compound; space group; method; result
Ca6PdSi2; P-62m; DFT (r2SCAN); "Ca 3d PDOS at EF (states/eV/Ca atom) 0.46; Pd 4d PDOS at EF (states/eV/Pd atom) 0.021; Si 3p PDOS at EF (states/eV/Si atom) 1.13"
GaAg6; R-3; DFT (r2SCAN); "Ag 4d PDOS at EF (states/eV/Ag atom) 0.045; Ga 4s PDOS at EF (states/eV/Ga atom) 0.094; Ga 4p PDOS at EF (states/eV/Ga atom) 0.54"
ScPtZnAl; F-43m; DFT (r2SCAN); "Sc 3d PDOS at EF (states/eV/Sc atom) 0.72; Pt 5d PDOS at EF (states/eV/Pt atom) 0.23; Zn 3d PDOS at EF (states/eV/Zn atom) 0.016; Al 3p PDOS at EF (states/eV/Al atom) 0.35"
IrCoFe6; Cmmm; DFT (r2SCAN); "Fe 3d PDOS at EF (states/eV/Fe atom) 0.25; Co 3d PDOS at EF (states/eV/Co atom) 0.17; Ir 5d PDOS at EF (states/eV/Ir atom) 0.25"
LaYNi2Si2; P-3m1; DFT (r2SCAN); "La 5d PDOS at EF (states/eV/La atom) 0.80; La 4f PDOS at EF (states/eV/La atom) 0.082; Y 4d PDOS at EF (states/eV/Y atom) 0.55; Ni 3d PDOS at EF (states/eV/Ni atom) 0.78; Si 3p PDOS at EF (states/eV/Si atom) 0.75"
GdURu2; P4/mmm; DFT (r2SCAN); "Gd 5d PDOS at EF (states/eV/Gd atom) 0.40; Gd 4f PDOS at EF (states/eV/Gd atom) 0.027; U 6d PDOS at EF (states/eV/U atom) 0.18; U 5f PDOS at EF (states/eV/U atom) 0.95; Ru 4d PDOS at EF (states/eV/Ru atom) 0.34"
Zn4Pt3Ni2; C2/m; DFT (r2SCAN); "Ni 3d PDOS at EF (states/eV/Ni atom) 0.71; Pt 5d PDOS at EF (states/eV/Pt atom) 0.31; Zn 3d PDOS at EF (states/eV/Zn atom) 0.011"
RuV12Ge3; Pmmm; DFT (r2SCAN); "V 3d PDOS at EF (states/eV/V atom) 1.05; Ru 4d PDOS at EF (states/eV/Ru atom) 0.33; Ge 4s PDOS at EF (states/eV/Ge atom) 0.013; Ge 4p PDOS at EF (states/eV/Ge atom) 0.12"
Cu6LaSr2; P6/mmm; DFT (r2SCAN); "Sr 4d PDOS at EF (states/eV/Sr atom) 0.62; La 5d PDOS at EF (states/eV/La atom) 1.40; La 4f PDOS at EF (states/eV/La atom) 0.13; Cu 3d PDOS at EF (states/eV/Cu atom) 0.084"
GaCrRh2; I4/mmm; DFT (r2SCAN); "Rh 4d PDOS at EF (states/eV/Rh atom) 0.41; Cr 3d PDOS at EF (states/eV/Cr atom) 0.66; Ga 4s PDOS at EF (states/eV/Ga atom) 0.007; Ga 4p PDOS at EF (states/eV/Ga atom) 0.12"
Zn2CuY2; C2/m; DFT (r2SCAN); "Y 4d PDOS at EF (states/eV/Y atom) 1.10; Cu 3d PDOS at EF (states/eV/Cu atom) 0.10; Zn 3d PDOS at EF (states/eV/Zn atom) 0.013"
ordered Mg0.5Zn0.5Zr3; P4/mmm; DFT (r2SCAN); "Zr 4d PDOS at EF (states/eV/Zr atom) 0.86; Zn 3d PDOS at EF (states/eV/Zn atom) 0.013"
Zn6Co6Mg; Immm; DFT (r2SCAN); "Co 3d PDOS at EF (states/eV/Co atom) 0.56; Zn 3d PDOS at EF (states/eV/Zn atom) 0.006"
PtFe; I4_1/amd; DFT (r2SCAN); "Fe 3d PDOS at EF (states/eV/Fe atom) 1.00; Pt 5d PDOS at EF (states/eV/Pt atom) 0.25"
Pd5La3Ge; Imma; DFT (r2SCAN); "La 5d PDOS at EF (states/eV/La atom) 0.61; La 4f PDOS at EF (states/eV/La atom) 0.058; Pd 4d PDOS at EF (states/eV/Pd atom) 0.13; Ge 4s PDOS at EF (states/eV/Ge atom) 0.045; Ge 4p PDOS at EF (states/eV/Ge atom) 0.43"
WV14Nb; Cmmm; DFT (r2SCAN); "Nb 4d PDOS at EF (states/eV/Nb atom) 0.68; V 3d PDOS at EF (states/eV/V atom) 1.03; W 5d PDOS at EF (states/eV/W atom) 0.56"
In3IrMg3; P6_3/mmc; DFT (r2SCAN); "Ir 5d PDOS at EF (states/eV/Ir atom) 0.58; In 5s PDOS at EF (states/eV/In atom) 0.11; In 5p PDOS at EF (states/eV/In atom) 0.46"
Rh3CoAs4; Pm; DFT (r2SCAN); "Co 3d PDOS at EF (states/eV/Co atom) 0.40; Rh 4d PDOS at EF (states/eV/Rh atom) 0.31; As 4s PDOS at EF (states/eV/As atom) 0.047; As 4p PDOS at EF (states/eV/As atom) 0.17"
In3RuSc2; P6_3/mmc; DFT (r2SCAN); "Sc 3d PDOS at EF (states/eV/Sc atom) 0.80; Ru 4d PDOS at EF (states/eV/Ru atom) 0.78; In 5s PDOS at EF (states/eV/In atom) 0.021; In 5p PDOS at EF (states/eV/In atom) 0.23"
Sc3La; P-6m2; DFT (r2SCAN); "La 5d PDOS at EF (states/eV/La atom) 1.20; La 4f PDOS at EF (states/eV/La atom) 0.15; Sc 3d PDOS at EF (states/eV/Sc atom) 0.81"
U3AgK4S8; R-3m; r2SCAN+rVV10; "Ag 4d PDOS at EF (states/eV/Ag atom) 0.007; U 6d PDOS at EF (states/eV/U atom) 0.18; U 5f PDOS at EF (states/eV/U atom) 0.94; S 3p PDOS at EF (states/eV/S atom) 0.045"
BiAu2Ag; P4/mmm; DFT (r2SCAN); "Ag 4d PDOS at EF (states/eV/Ag atom) 0.061; Au 5d PDOS at EF (states/eV/Au atom) 0.096; Bi 6s PDOS at EF (states/eV/Bi atom) 0.022; Bi 6p PDOS at EF (states/eV/Bi atom) 0.71"
PdRhLa2P2O2; P-4m2; DFT (r2SCAN); "La 5d PDOS at EF (states/eV/La atom) 0.15; La 4f PDOS at EF (states/eV/La atom) 0.044; Rh 4d PDOS at EF (states/eV/Rh atom) 0.82; Pd 4d PDOS at EF (states/eV/Pd atom) 0.40; P 3p PDOS at EF (states/eV/P atom) 0.50; O 2p PDOS at EF (states/eV/O atom) 0.029"
Sc3MgC; C2/m; DFT (r2SCAN); "Sc 3d PDOS at EF (states/eV/Sc atom) 0.79; C 2p PDOS at EF (states/eV/C atom) 0.082"